{"compound": "fergusonite LaNbO4", "space_group": "C2/c", "system": "Ir substituting for Nb, 1 in 4", "method": "DFT-LDA", "remark": "doubtful: the moment doesn't fit the electron count, so bands are partly filled on this k-mesh", "net spin magnetization integrated over the cell [μ_B]": 1.368, "largest on-site spin moment [μ_B]": 0.713}
{"compound": "MoSiGe", "space_group": "P3212, #153", "method": "optB86b-vdW", "B0 [GPa]": 186}
{"compound": "GaF3", "space_group": "R-3m", "method": "DFT-LDA", "remark": "doubtful", "orientationally averaged effective hole mass (harmonic average) [m0]": 2.379}
{"compound": "BaAl2Ge2(101)", "space_group": "I4/mmm, #139", "system": "thickness t = 16.1 Å", "method": "DFT (PBEsol)", "surface energy [J/m^2]": 0.76}